RuAl(110) with a terrace Cl coverage of 6.0 nm⁻², etch step *AlCl + *Cl → AlCl2(g) (the Al is an adatom, and takes Cl from the terrace), cell area 1.00 nm² by r²SCAN+rVV10 (remark: its electronic state is in doubt; r2SCAN+rVV10's magnetism here may be an artefact) → ΔZPE‡ -0.02 eV
gas-phase dissociative ionization e⁻ + ZrCl2(OtBu) → ZrCl(OtBu)⁺ + Cl + 2 e⁻ by ωB97M-V//ωB97X-D3(BJ) (remark: not checked against measurements) → thermochemical threshold Eth(0 K) 11.65 eV
intermediate of the gas-phase oxidative addition Ru(Me-amd)2(CO) + H2 → RuH2(Me-amd)2(CO), singlet, with both the old and the new bonds; Me-amd: N,N'-dimethylacetamidinate by ωB97M-V//ωB97X-D3(BJ) (remark: not checked against measurements) → relative enthalpy at 298 K (vs. separated reactants) -62.5 kJ mol⁻¹
low-density amorphous InGaZnO4 (5.53 g/cm³), In atom (bonded to 5 O and 1 H; to 6 O without the defect; 1.89 Å from the defect) at interstitial H (charge -1; as H on metal; nearest metals Zn at 1.7 Å, In at 1.9 Å, Zn at 2.9 Å, In at 2.9 Å and In at 3.4 Å) by HSE06 on r²SCAN geometries (remark: such values missed their lab check, which had only other elements; a learned potential made the glass; usually not the lowest form at this charge) → nuclear quadrupole interaction constant C_Q(¹¹⁵In) -142 MHz
an isolated pair of neutral Si and Bi atoms, lowest electronic state found, relative to the separate atoms by scalar-relativistic r²SCAN (remark: not checked against measurements) → interatomic potential at 0.6 Å 981.6 eV, interatomic potential at 0.7 Å 595.2 eV, interatomic potential at 0.8 Å 365.9 eV, interatomic potential at 0.9 Å 227.7 eV
O vacancy holding two H in amorphous In-Ga-Zn oxide (In:Ga:Zn = 1:3:2), mean across sites, EF at CBM, reservoirs ½O2 and ½H2 by HSE06 (relaxed in HSE06) (remark: a learned potential made the glass; not checked against measurements) → charged-state formation energy (q = +2) 3.52 eV, charged-state formation energy (q = 0) 4.07 eV
amorphous ternary oxide containing indium and zinc in a mole ratio of 1 to 1, O atom (of a hydroxyl; neighbours In at 2.12 Å (which has 5 O), In at 2.16 Å (5 O), Zn at 2.46 Å (5 O); H at 1.040 Å; 1.04 Å from the defect) at interstitial H (charge +1; as a hydroxyl; nearest metals Zn at 2.4 Å, In at 2.5 Å, Zn at 2.6 Å, In at 2.7 Å and Zn at 2.7 Å) by LAK on r²SCAN geometries (remark: such values missed their lab check; a learned potential made the glass; includes a lasting rearrangement of the glass) → ¹⁷O quadrupole coupling constant (C_Q) 3.54 MHz, η (EFG) 0.59
CH3C(ads) → CH3(ads) + C(ads) on Ru(10-11) by harmonic transition-state theory on optB88-vdW//rev-vdW-DF2 (remark: the same calculation in rev-vdW-DF2 missed its lab check on barriers) → log₁₀ of the forward rate constant kf (s⁻¹) at 200 °C -0.7, log₁₀ of the forward rate constant kf (s⁻¹) at 300 °C 1.7, log₁₀ of the forward rate constant kf (s⁻¹) at 400 °C 3.4, common logarithm of the rate constant of the back reaction in s⁻¹ per site, at 300 °C and unit coverages 1.5
O_Se–V_Se complex with both defects in the same Se plane of free-standing monolayer 2H-WSe2 by r²SCAN+rVV10 (remark: not checked against measurements) → E_bind (energy released on pairing) for neutral pair from neutral constituents 0.02 eV
gaseous SiCl4(NHMe2), name: tetrachloro(dimethylamine)silicon by PBE0-D3(BJ)//ωB97X-D3(BJ) (remark: not checked against measurements) → IE_v 9.98 eV, adiabatic IP (cation fragments into a weakly bound complex) 7.85 eV, adiabatic electron affinity Eea 0.86 eV, vertical detachment energy (VDE) of the anion 2.28 eV
the gas-phase dissociative electron attachment e⁻ + Se(OH)(OMe) → Se(OMe) + OH⁻ by B2GP-PLYP-D3(BJ)//ωB97X-D3(BJ) (remark: not checked against measurements) → thermochemical threshold Eth(0 K) 1.07 eV
otherwise H-saturated Ge(110), reaction H2O(g) → OH* + H* (dissociative adsorption) at two bonded surface atoms (bare Ge and bare Ge), surface supercell of 1.36 nm² by rev-vdW-DF2//r²SCAN+rVV10 (remark: r2SCAN+rVV10 missed its lab check on barriers) → activation energy with respect to the adsorbed reactant 1.18 eV, ETS relative to separated reactants 0.59 eV, reverse barrier 1.63 eV
gaseous NiOF, name: fluorooxonickel by ωB97M-V//ωB97X-D3(BJ) → ground-state multiplicity 4
quartz (silicon dioxide) (No. 154), N-B pair (N_{O}–B_{Si}), charge +1, C1 symmetry, local vibrational mode: the 3rd highest of 3, shared by the defect's N and B, in a phonon gap by PBEsol at r²SCAN's lattice (remark: its lab check passed, but had no case like this) → harmonic frequency 990 cm-1
a-Al2O3 slab with 7.2 surface OH per nm², MoF6 adsorbed on a full inhibitor layer of butylphosphonic acid (bound by BuPO3H2 + OH* → PC4H10O3* + H2O; 5.4 per nm²), supercell area of 1.11 nm² by HSE06-D3(BJ)//r²SCAN+rVV10 (remark: not checked against measurements; one patch of a glass that a learned potential made; the reference layer relaxed to a lower form; the slab has a lower form) → adsorption energy of the intact molecule, negative when bound -0.37 eV
gas-phase electron-impact dissociative ionization e + PI2 → PI⁺ + I + 2e by CCSD(T)//ωB97X-D3(BJ) (remark: not checked against measurements) → thermochemical threshold Eth(0 K) 10.49 eV
hydroxylated m-HfO2(-111), OH_t = 2.3 nm⁻² and OH_br = 2.3 nm⁻² (t = terminal, br = bridging), reaction O-H* + Ti(OiPr)4 → O-Ti(OiPr)3* + iPrOH (first ligand exchange), surface supercell of 1.31 nm² by r²SCAN+rVV10 (remark: this method missed its lab check on barriers) → activation energy with respect to the adsorbed reactant 0.73 eV, ETS relative to separated reactants -2.67 eV, reverse barrier from the adsorbed products 0.12 eV
Pca2₁ HfO2 with 12.5% Lu on cation sites, compensated by vacancies on 3.12% of O sites, all stresses relaxed to zero, one SQS model Hf28Lu4O62, homogeneous (not domain-wall) switching with polar and spacer layers swapped by DFT-LDA (remark: not checked against measurements) → polarization switching barrier 47.3 meV per formula unit, reaction energy of polarization switching, E_final − E_initial, without dopant rearrangement 39.5 meV per formula unit, ferroelectric polarization Ps along c, half of the total reversal 2P_s 44.8 μC/cm2
a-In-Ga-Zn-O (In:Ga:Zn = 1:4:1) containing an H_i defect, sample #7, 174 atoms by DD-PBE0 + transition-state theory with r²SCAN prefactors (remark: a learned potential made the glass; the activation energy is too high, to judge by measurements) → log10 of the defect diffusion coefficient in cm²/s for charge state +1 at 100 °C -18.9, log10 of the defect diffusion coefficient in cm²/s for charge state +1 at 200 °C -15.4, log10 of the defect diffusion coefficient in cm²/s for charge state +1 at 300 °C -13.1, log10 of the defect diffusion coefficient in cm²/s for charge state +1 at 400 °C -11.5
the reaction cyclo[CH2CH2CH2CH2CH2]* → cyclo[CH2CH2CH2CH2CH]* + H* on Si-terminated CoSi2(111) by harmonic transition-state theory on RPBE//rev-vdW-DF2 → common logarithm of the rate constant of the back reaction in s⁻¹ per site, at 300 °C and unit coverages 3.1, log10 γ at 300 °C, γ = reaction probability per gas-surface collision -16.8
interstitial H in amorphous In-Zn oxide (In:Zn = 1:3), charge -1, as a hydroxyl whose O is bonded to Zn at 1.95 Å, In at 2.21 Å, In at 2.21 Å, with the next O 1.33 Å from H by r²SCAN (remark: a learned potential made the glass; this method's wavenumbers just missed their lab check) → harmonic ν(O-H) 1979 cm-1, O–H bond length 1.060 Å, Bader charge on H 0.62 e
Co (Fm-3m), free-standing 0.69 nm thick (100) film, 4 atomic layers, 300 K, current along [011] by GGA-PBEsol (remark: not checked against measurements; a lower magnetic state may have been missed) → width-normalized ballistic conductance at ΔEF = -0.2 eV 14.3 G₀/nm, width-normalized ballistic conductance at ΔEF = -0.1 eV 13.6 G₀/nm, width-normalized ballistic conductance at ΔEF = +0.1 eV 14.4 G₀/nm, width-normalized ballistic conductance at ΔEF = +0.2 eV 14.9 G₀/nm
aqueous cleavage of the Si-C bond of Si(OH)3-CH2OH (a cluster model of a low-k film, as made or after a plasma) by HF2⁻, 3 additional explicit water molecules, 1 M etchant, associative mechanism by DLPNO-CCSD(T)/CBS//B3LYP-D4 plus ωB97M-V/SMD solvation (remark: this method missed its lab check; B3LYP-D4 and ωB97M-V disagree, so the saddle may be misplaced) → activation free energy at 25 °C (largest rise from the reactants or any earlier minimum) 135.9 kJ mol⁻¹, log10 of the per-bond transition state theory rate in s⁻¹ at 25 °C in 1 M etchant -11.0
scission by HF(aq) with H3PO4(aq) of the Si–N bond in the Si(NH2)2(OH)-NHSiH3 cluster model of SiN_x, 3 additional explicit water molecules, 1 M preassociated etchant, associative pathway by PBE0-D3(BJ)/SMD//B3LYP-D4 (remark: this method missed its lab check; in ωB97M-V/SMD it lies below a neighboring minimum, so is no barrier from that side) → G_rel of the 3rd TS (2 H transfers, T = 25 °C, separated reactants as reference) -73.7 kJ mol⁻¹